DFT results

[r2SCAN] YScRh2Te2 in P-4m2, no. 115: E_form = -1.22 eV/atom
[HSE06+D3(BJ)] InSiTe3 in C2/m: calculated smallest valence-to-conduction band gap at the same k-point = 1.198 eV